First-principles data

ZrTiTa₂Si₈ [Amm2], V(Si)⁰ defect (next to 4 Si, 2 Ta and 2 Ti), 36-atom cell / AM05 / electronic DOS in a window of about ±0.4 eV centered on the Fermi energy: 0.361 states/eV per atom
Ir₅RhAl₆ [Cmmm] / optB88-vdW / electronic DOS in a window of about ±0.4 eV centered on the Fermi energy: 0.322 states/eV per atom
SrIr₂SnSb [P4/nmm] / MGGAC / electronic DOS in a window of about ±0.4 eV centered on the Fermi energy: 0.545 states/eV per atom
Sc₄Ga₃Si [Pmm2], Sb(Si) defect, 1 in 4 / r2SCAN+SOC / electronic DOS in a window of about ±0.4 eV centered on the Fermi energy: 0.657 states/eV per atom
Ga₂Al₆N₇P [P3m1], Zn(Ga) defect (next to 1 N), 12.5% Zn / r²SCAN / electronic DOS in a window of about ±0.4 eV centered on the Fermi energy: 0.044 states/eV per atom
LaScAl₄ [F-43m], Zr(La) defect, 25% Zr / LAK / electronic DOS in a window of about ±0.4 eV centered on the Fermi energy: 0.502 states/eV per atom
Co₃NiP₄ [Pm], V(Ni)⁰ defect, 32-atom cell / r2SCAN+rVV10 / electronic DOS in a window of about ±0.4 eV centered on the Fermi energy: 0.472 states/eV per atom
AgAl [I4mm] / r2SCAN+D3(BJ) / electronic DOS in a window of about ±0.4 eV centered on the Fermi energy: 0.341 states/eV per atom
Pt₄Se₇Te [P3m1] / r2SCAN+D3(BJ) / electronic DOS in a window of about ±0.4 eV centered on the Fermi energy: 0.266 states/eV per atom
Ta₅NbC₃Se₆ [Cm] / HSE06+D3(BJ) / electronic DOS in a window of about ±0.4 eV centered on the Fermi energy: 0.177 states/eV per atom / alloy formation enthalpy from the R-3m parent compounds Nb₂CSe₂ and Ta₂CSe₂: -2.176 meV per atom
Sc4CuTe [P21/m], Se substituting for Te, 1 in 4 / HSE12s / electronic DOS in a window of about ±0.4 eV centered on the Fermi energy: 0.704 states/eV per atom
ZrIr3B4 [P63/m] / r2SCAN+D3(BJ) / electronic DOS in a window of about ±0.4 eV centered on the Fermi energy: 0.260 states/eV per atom
CaLaSe₂ [P4/mmm] / r²SCAN / electronic DOS in a window of about ±0.4 eV centered on the Fermi energy: 0.350 states/eV per atom
CsRbHgF₆ [P3m1], Rbᵢ⁰ defect, 27-atom cell / GGA-PBEsol (remark: doubtful: the average over energy may be far from the value at the Fermi level itself, and can even change the other way) / electronic DOS in a window of about ±0.4 eV centered on the Fermi energy: 0.562 states/eV per atom
Sr4ZnIn [P4/mmm], neutral Sr vacancy (13-fold site), 24-atom cell / r²SCAN / electronic DOS in a window of about ±0.4 eV centered on the Fermi energy: 0.843 states/eV per atom
MoNiCuAl [P4mm], Ag(Cu) defect, 25% Ag / vdW-DF-cx / electronic DOS in a window of about ±0.4 eV centered on the Fermi energy: 0.576 states/eV per atom